Calculated properties

LDA run on Cr-Co compound CrCo4 [I4/m, #87] finished: DOS within ~0.2 eV of EF = 1.605 states/eV per atom, spin polarization around the Fermi energy = 4.90 %, largest local magnetic moment (spin contribution) = 0.666 μ_B
LAK run on BiSbTe3 [R3m, #160] finished: DOS within ~0.2 eV of EF = 0.069 states/eV per atom
MACE-MPA-0 (machine-learned potential) run on RbIrAsO6 [P312, #149] finished: formation energy from the elements = -1.3 eV per atom
EAM (force field) run on Ru, +1.6% biaxial strain parallel to (0001), zero out-of-plane strain finished: minimum optical phonon frequency ω_min at the Γ point (imaginary modes negative) = 184.9 cm⁻¹
HSE06 run on Ni-Au-In compound Ni2AuIn [Pm-3m, #221] (remark: doubtful: it includes the strain energy of another functional's geometry) finished: E − E(Fm-3m ordering) = 42.04 meV per atom
r2SCAN+rVV10 run on Y2ScGaN4 [Pmmm] finished: directionally averaged hole effective mass (harmonic mean) = 0.362 m₀
PBEsol run on Pd-Al compound PdAl2 [Fm-3m, #225], external pressure of 8 GPa finished: DOS within ~0.2 eV of EF = 0.370 states/eV per atom, avg. Fermi velocity vF = 10.76 10⁵ m/s
PET-OMat-S (machine-learned potential) run on TiTa2NiAl8 [Pmm2] finished: VRH shear modulus G = 69.72 GPa, polycrystalline Young's modulus (Hill) = 175.7 GPa, Voigt-Reuss-Hill Poisson ratio ν_VRH = 0.260, polycrystalline longitudinal sound velocity = 5.925 km s⁻¹, speed of sound (shear waves, polycrystal) = 3.373 km s⁻¹, θD from the mean sound velocity = 448.1 K
PBEsol run on Sn5GePb4 [Cm, #8] finished: formation energy from the elements = 0.2 eV per atom
PBEsol run on Si2SO3 [C2, #5], ordered C2 structure with 54% unlike-atom pairs finished: average volume per atom = 17 Å^3/atom
CHGNet 0.3.0 (machine-learned potential) run on Y3GaO6 [R3] finished: compression modulus = 135 GPa
PBEsol run on yttrium gallium selenide (YGaSe3) [Pnma, #62] finished: directionally averaged hole effective mass (harmonic mean) = 0.321 m₀
r2SCAN run on Ga4NP3 [P3m1, #156] finished: cell parameter a = 3.696 angstrom, unit-cell edge length c = 12.15 angstrom, crystallographic density Dx = 4.457 g/cm3, average nearest-neighbor distance ⟨dNN⟩ = 2.204 angstrom, minimum first-shell distance around Ga = 1.961 angstrom, maximum first-shell bond length around gallium = 2.360 angstrom
r2SCAN run on Rh-Tl-Al compound Rh5TlAl4 [P4/mmm, #123] finished: average volume per atom = 14 Å^3/atom
rVV10 run on C18H19Br2FeN6O3S2 [Cc, #9] finished: crystallographic density Dx = 1.885 g/cm3, average nearest-neighbor distance ⟨dNN⟩ = 1.220 angstrom, cell parameter a = 8.728 angstrom, unit-cell parameter b = 22.86 angstrom, unit-cell edge length c = 11.44 angstrom, β (conventional cell) = 91.84 degrees
HSE06 run on tungsten germanide (WGe2) [P6222, #180] finished: DOS within ~0.2 eV of EF = 0.110 states/eV per atom